the reaction MoO2F* → MoO2* + F* on Mo(110) precovered with 7.1 C per nm², 1.12 nm² cell | harmonic transition-state theory on RPBE//rev-vdW-DF2 (remark: the surface itself rearranges; the layer rearranges into a higher form than its reference, and a lower one may exist; the layer has a lower arrangement that the search missed; the barrier may be too high, as the path starts above the reactants' lowest state; the search may have missed a lower arrangement of the layer; may include a further rebuilding of the surface; DFT didn't follow the whole path) | log10(k_rev/s⁻¹) at 300 °C, per site at unit coverages: -4.4